Within r2SCAN, MgNbZn$_{2}$ in P4/mmm, #123 is found to have a calculated VBM–CBM gap of 0.00 eV.

C$_{14}$H$_{7}$ClN$_{4}$O$_{5}$ in P$\bar{1}$, #2 was studied in HSE06, where its calculated VBM–CBM gap equals 3.24 eV.

Within HSE06, Fr$_{2}$GeP$_{2}$ in Ibam, #72 is found to have a calculated VBM–CBM gap of 1.75 eV.

Within HSE06, Cs$_{2}$BaNpF$_{8}$ in I$\bar{4}$m2, #119 is found to have a calculated VBM–CBM gap of 4.15 eV.

Zr$_{3}$Rh$_{2}$AuAl$_{3}$ in P$\bar{6}$2m, #189 was studied in r2SCAN, where its calculated VBM–CBM gap equals 0.00 eV.

In the lab, AgPbSbS3 (P21/c) shows a band gap of 1.5 eV (freieslebenite). AgPbSbS3 in P21/c was studied in HSE06, where its calculated VBM–CBM gap equals 1.30 eV.

Within r2SCAN, ordered NiGe$_{0.25}$Si$_{0.75}$ in Pm, #6 is found to have a calculated VBM–CBM gap of 0.00 eV.

C$_{6}$H$_{24}$Ba$_{2}$N$_{2}$NiO$_{24}$ in P$\bar{1}$, #2 was studied in HSE06, where its calculated VBM–CBM gap equals 4.91 eV.

Within HSE06, AuIrS$_{2}$ in P2/c, #13 is found to have a calculated VBM–CBM gap of 1.28 eV.

Within HSE06, BaBi$_{2}$S$_{4}$ in P$\bar{6}$, #174 is found to have a calculated VBM–CBM gap of 1.84 eV.

Within r2SCAN, Ba8Pt2AuIn in P2/m is found to have a calculated VBM–CBM gap of 0.00 eV.

Rb$_{2}$Zn$_{2}$OS$_{2}$ in C2/m, #12 was studied in HSE06, where its calculated VBM–CBM gap equals 3.58 eV.

Within HSE06, Na$_{8}$Ga$_{2}$O$_{7}$ in P2$_{1}$/c, #14 is found to have a calculated VBM–CBM gap of 3.98 eV.

Rb2NiIO6 in C2/m was studied in HSE06, where its calculated VBM–CBM gap equals 2.72 eV.

Within HSE06, CaPb2PtO6 in Cmmm is found to have a calculated VBM–CBM gap of 0.00 eV.

Cu2P3O10 in P21/m was studied in HSE06, where its calculated VBM–CBM gap equals 0.19 eV.

Within r2SCAN, Ca4MgZn2 in R-3m is found to have a calculated VBM–CBM gap of 0.00 eV.

RbTlAgF$_{3}$ in P2$_{1}$/m, #11 was studied in r2SCAN, where its calculated VBM–CBM gap equals 1.69 eV.

K$_{6}$GaAs$_{3}$ in P2$_{1}$/m, #11 was studied in r2SCAN+rVV10, where its calculated VBM–CBM gap equals 0.73 eV.

KPu$_{2}$F$_{6}$ in I4/mmm, #139 was studied in HSE06, where its calculated VBM–CBM gap equals 0.00 eV.

Within HSE06, PbPaBr$_{6}$ in R$\bar{3}$, #148 is found to have a calculated VBM–CBM gap of 3.07 eV.

Within r2SCAN+rVV10, C$_{5}$H$_{9}$AuBr$_{3}$N in Pnma, #62 is found to have a calculated VBM–CBM gap of 1.70 eV.

Within r2SCAN+U, MgV$_{2}$O$_{4}$ in Pbcm, #57 is found to have a calculated VBM–CBM gap of 1.30 eV.

Within HSE06, Bi$_{25}$VO$_{40}$ in C2, #5 is found to have a calculated VBM–CBM gap of 2.96 eV.